Simulation summary

GGA-PBEsol run on hexagonal ReB2 finished: ρ0 × λ (∥ c) = 6.176 10⁻¹⁶ Ω m²
r²SCAN run on LaAl2Ge2 (P-3m1), -2% uniaxial strain along [0001] finished: ρ0 × λ (∥ c) = 83.35 10⁻¹⁶ Ω m², ΔE vs. the undeformed cell = 2.534 meV atom⁻¹, applied uniaxial stress (σ > 0 for tension) = -1.981 GPa
GGA-PBEsol run on rhombohedral W4Mo intermetallic (R-3m, #166) finished: ρ0 × λ (∥ c) = 7.685 10⁻¹⁶ Ω m²
r²SCAN run on rhombohedral yttrium carbide (Y2C) (R-3m, #166), -3% uniaxial strain along [0001] (remark: doubtful) finished: ρ0 × λ (∥ c) = 46.35 10⁻¹⁶ Ω m²
r²SCAN run on trigonal barium silicide (BaSi2) (P-3m1, #164), on the lattice of CaSi2 finished: ρ0 × λ (∥ c) = 25.44 10⁻¹⁶ Ω m²
GGA-PBEsol run on AgCu2In (P-6m2) finished: ρ0 × λ (∥ c) = 10.31 10⁻¹⁶ Ω m²
GGA-PBEsol run on cubic ReO3 (Pm-3m), +2.4% biaxial strain in the (001) plane, other dimensions held finished: ρ0 × λ (∥ c) = 13.44 10⁻¹⁶ Ω m², ΔE vs. the undeformed cell = 31.26 meV atom⁻¹, average in-plane stress (tensile positive) = 14.87 GPa
GGA-PBEsol run on tetragonal TaMo intermetallic (P4/mmm, #123), 3 + 3 superlattice finished: ρ0 × λ (∥ c) = 10.86 10⁻¹⁶ Ω m²
r²SCAN run on trigonal calcium tin antimonide (CaSn2Sb2) (P-3m1, #164), on the lattice of CaZn2Sb2 finished: ρ0 × λ (∥ c) = 13.12 10⁻¹⁶ Ω m²
GGA-PBEsol run on L12 Ag3In, -1.5% biaxial strain in the (001) plane, other dimensions held finished: ρ0 × λ (∥ c) = 9.165 10⁻¹⁶ Ω m², average in-plane stress (tensile positive) = -3.313 GPa
GGA-PBEsol run on tetragonal tantalum silicide (Ta2Si) (I4/mcm, #140), at 12 GPa finished: ρ0 × λ (∥ c) = 14.80 10⁻¹⁶ Ω m²
GGA-PBEsol run on α-Hf finished: ρ0 × λ (∥ c) = 11.28 10⁻¹⁶ Ω m²
r²SCAN run on TiP (P63/mmc) finished: ρ0 × λ (∥ c) = 8.526 10⁻¹⁶ Ω m²
r²SCAN run on trigonal AgCuSn2 intermetallic (P3m1, #156) finished: ρ0 × λ (∥ c) = 8.752 10⁻¹⁶ Ω m²
GGA-PBEsol run on rutile IrO2, at 1.5 GPa finished: ρ0 × λ (∥ c) = 15.45 10⁻¹⁶ Ω m²
GGA-PBEsol run on CsCl-type MgPd (Pm-3m), +1% biaxial strain in the (001) plane finished: ρ0 × λ (∥ c) = 14.37 10⁻¹⁶ Ω m², average in-plane stress (tensile positive) = -1.675 GPa